* monoclinic La$_{6}$TeSe$_{2}$S$_{3}$ [#12]: r2SCAN+rVV10 average net Bader charge per La atom 1.53 e, average net Bader charge per Te atom -1.38 e, average net Bader charge per Se atom -1.46 e, average net Bader charge per S atom -1.63 e